[r²SCAN+rVV10] 12R-plumbous iodide: electron mass (in the ab plane) = 0.28 m_e, electron mass (along c) = 2.2 m_e
[DFT-r2SCAN] BaGeWO6 in P-31c: electron mass (in the ab plane) = 0.64 m_e, electron mass (along c) = 33 m_e
[r²SCAN+U+rVV10] Na5CrCl8 in Cmmm, no. 65: electron mass (along a) = 12 m_e, electron mass (along b) = 19 m_e, electron mass (along c) = 23 m_e
[r²SCAN+rVV10] RbAuThSe3 in Cmcm: electron mass (along a) = 0.33 m_e, electron mass (along b) = 0.38 m_e, electron mass (along c) = 0.42 m_e
[DFT-r2SCAN] Y2Se2S in Cmcm, no. 63: electron mass (along a) = 0.44 m_e, electron mass (along b) = 0.65 m_e, electron mass (along c) = 0.74 m_e
[r²SCAN+rVV10] C10H10Cl2N2OS in P-1: electron mass (along [1−10]) = 4.8 m_e, electron mass (at 29° from [110]) = 8.2 m_e, electron mass (at 9° from the normal to the ab plane) = 19 m_e
[r²SCAN+rVV10] YMgInTe3 in Cmcm, no. 63: electron mass (along b) = 0.43 m_e, electron mass (along a) = 0.45 m_e, electron mass (along c) = 2.6 m_e
[DFT-r2SCAN] Li2AlF5 in Cmcm, no. 63: electron mass (along a) = 0.65 m_e, electron mass (along c) = 0.70 m_e, electron mass (along b) = 0.70 m_e